{"formula": "Ti2GaN", "sg": "P63/mmc", "case": "spin-orbit: if heavy", "xc": "phonons alone in r²SCAN, at 300 K", "phonon-limited resistivity at 300 K in r2SCAN, with any correction for spin-orbit coupling [μΩ cm]": 21.91, "mean free path of electrons at 300 K in r2SCAN, with any correction for spin-orbit coupling [nm]": 7.7}